Simulation summary

[SevenNet-l3i5 (machine-learned potential)] BaSrTi₂O₆ in No. 225: cell volume per atom = 12.7 Å3/atom
[PW91] GeHf₅N₈ in No. 216: cell volume per atom = 12.8 Å3/atom